DFT results

C11H9NO2 (space group No. 2) | r2SCAN+rVV10 | nearest-neighbour bond length d(C–H) 1.08 Å | nearest-neighbour bond length d(C–O) 1.21 Å | nearest-neighbour bond length d(C–N) 1.30 Å | first-neighbor distance r(C–C) 1.35 Å
C9H11N3O2 (space group No. 9) | r2SCAN+rVV10 | nearest-neighbour bond length d(H–O) 0.98 Å | nearest-neighbour bond length d(H–N) 1.01 Å | nearest-neighbour bond length d(C–H) 1.08 Å | nearest-neighbour bond length d(C–N) 1.28 Å | first-neighbor distance r(C–C) 1.39 Å
LaNi10Sr (space group No. 47) | r2SCAN | first-neighbor distance r(Ni–Ni) 2.41 Å | nearest-neighbour bond length d(La–Ni) 2.85 Å | nearest-neighbour bond length d(Sr–Ni) 2.90 Å
Au2Sc7Te2 (space group No. 44) | r2SCAN | nearest-neighbour bond length d(Sc–Au) 2.73 Å | nearest-neighbour bond length d(Sc–Te) 2.92 Å
BGa3Nb5 (space group No. 193) | r2SCAN | nearest-neighbour bond length d(Nb–B) 2.31 Å | first-neighbor distance r(Nb–Nb) 2.66 Å | nearest-neighbour bond length d(Nb–Ga) 2.72 Å
Ca2Pd3Sn5 (space group No. 36) | r2SCAN | nearest-neighbour bond length d(Pd–Sn) 2.66 Å | nearest-neighbour bond length d(Ca–Pd) 2.93 Å | nearest-neighbour bond length d(Ca–Sn) 3.20 Å
Pd6CuAg2 (space group Fmmm) | r2SCAN | nearest-neighbour bond length d(Cu–Ag) 2.72 Å | first-neighbor distance r(Pd–Pd) 2.73 Å
La3RhIn (space group C2/m) | r2SCAN | nearest-neighbour bond length d(La–Rh) 2.79 Å | first-neighbor distance r(In–In) 3.25 Å
NiSiY2 (space group No. 11) | r2SCAN | nearest-neighbour bond length d(Ni–Si) 2.48 Å | nearest-neighbour bond length d(Y–Ni) 2.88 Å
Ag2AsSSe2 (space group No. 36) | r2SCAN+rVV10 | nearest-neighbour bond length d(As–S) 2.19 Å | nearest-neighbour bond length d(As–Se) 2.38 Å | nearest-neighbour bond length d(Ag–Se) 2.56 Å
Hf2Pt2CuZn (space group Ibam) | r2SCAN | nearest-neighbour bond length d(Pt–Zn) 2.63 Å | first-neighbor distance r(Cu–Cu) 2.65 Å | nearest-neighbour bond length d(Hf–Pt) 2.70 Å
CoMn5V6 (space group No. 71) | r2SCAN | nearest-neighbour bond length d(V–Mn) 2.52 Å | nearest-neighbour bond length d(V–Co) 2.54 Å
Br5MnTl3 (space group No. 140) | r2SCAN+U+rVV10 | nearest-neighbour bond length d(Mn–Br) 2.50 Å | nearest-neighbour bond length d(Tl–Br) 3.23 Å
LaNiO3 (space group No. 221) | r2SCAN+U | nearest-neighbour bond length d(Ni–O) 1.92 Å | nearest-neighbour bond length d(La–O) 2.71 Å
SnAs2Se4 (space group Cmcm) | r2SCAN | nearest-neighbour bond length d(As–Se) 2.54 Å | nearest-neighbour bond length d(Sn–Se) 2.69 Å
Ce2At3Br3 (space group P-6) | r2SCAN+rVV10 | nearest-neighbour bond length d(Ce–Br) 3.07 Å | nearest-neighbour bond length d(Ce–At) 3.35 Å
Mg10Ag3Au3 (space group P-62m) | r2SCAN | nearest-neighbour bond length d(Mg–Au) 2.75 Å | first-neighbor distance r(Mg–Mg) 2.75 Å | nearest-neighbour bond length d(Mg–Ag) 2.78 Å
Sn5Sr5Zn2 (space group No. 12) | r2SCAN | nearest-neighbour bond length d(Zn–Sn) 2.69 Å | first-neighbor distance r(Sn–Sn) 3.35 Å | nearest-neighbour bond length d(Sr–Sn) 3.38 Å | nearest-neighbour bond length d(Sr–Zn) 3.38 Å
Mn15Co4Ga (space group P4/mmm) | r2SCAN | nearest-neighbour bond length d(Mn–Co) 2.56 Å | first-neighbor distance r(Mn–Mn) 2.57 Å | nearest-neighbour bond length d(Mn–Ga) 2.64 Å
La8CuIn2 (space group C2/m) | r2SCAN | nearest-neighbour bond length d(La–Cu) 2.96 Å | first-neighbor distance r(La–La) 3.12 Å | nearest-neighbour bond length d(La–In) 3.35 Å
CuSr6Zn (space group No. 38) | r2SCAN | nearest-neighbour bond length d(Cu–Zn) 2.43 Å | nearest-neighbour bond length d(Sr–Cu) 3.16 Å | nearest-neighbour bond length d(Sr–Zn) 3.22 Å | first-neighbor distance r(Sr–Sr) 4.12 Å
La8YIn2 (space group Immm) | r2SCAN | first-neighbor distance r(La–La) 3.08 Å | nearest-neighbour bond length d(La–In) 3.37 Å | nearest-neighbour bond length d(La–Y) 3.57 Å
Zr2InAl (space group P4/mmm) | r2SCAN | nearest-neighbour bond length d(Zr–Al) 2.96 Å | first-neighbor distance r(In–In) 3.07 Å
AuMgSr (space group No. 189) | r2SCAN | nearest-neighbour bond length d(Mg–Au) 2.88 Å | nearest-neighbour bond length d(Sr–Au) 3.25 Å